Computed values

We ran GGA-PBEsol on zinc tungstate (ZnWO₄) (space group I4₁/a) and found that its calculated band gap is 1.79 eV.
We ran HSE06 hybrid DFT on TbPdC₂ (space group Amm2) (constrained to the TbNiC₂ lattice) and found that its calculated band gap is 0.00 eV.
We ran M05-2X on WOBr₂I₂ (space group P1) and found that its calculated band gap is 3.15 eV.
When SiSb₄Te₇ (space group P3̄m1) is calculated with r²SCAN+rVV10, the calculated band gap is 0.27 eV.
When SrCu (space group R-3m) (+1.5% biaxial strain in the (0001) plane) is calculated with HSE06 hybrid DFT, the calculated band gap is 0.00 eV.
We ran HSE12s on Cu₄NiSn (space group C2) and found that its calculated band gap is 0.00 eV.
We ran DD-RSH-CAM on SrTiP2O8 (space group P-3m1) and found that its calculated band gap is 5.89 eV. When SrTiP2O8 (phase not stated) is measured, the optical gap is 3.6 eV (UV absorption edge, UV-Vis absorption).
We ran HSE06 hybrid DFT on Hf2AlC (space group P63/mmc) (on the lattice of Ta2AlC) and found that its calculated band gap is 0.00 eV.
We ran MS-B86bl on CsIBr (space group Cm) (ordered, space group Cm, 100% unlike pairs) and found that its calculated band gap is 2.29 eV.
When Mn₂RuGaN (space group P4/mmm) is calculated with TPSS, the calculated band gap is 0.00 eV.
We ran vdW-DF2 on Hf₆NiAs₂ (space group P6̄2m) and found that its calculated band gap is 0.00 eV.
When Sn₃Ge₂SiN₈ (space group R3m) (uniaxial strain ∥ [11̄00]: +0.5%) is calculated with BEEF-vdW, the calculated band gap is 0.85 eV.